Calculated properties

* GeSi2N4 in P21/m, +0.5% biaxial strain in the (100) plane: PET-OMat-S (machine-learned potential) strain energy per atom 0.708 meV atom⁻¹, average of the two in-plane principal stresses (tension taken as positive) 2.044 GPa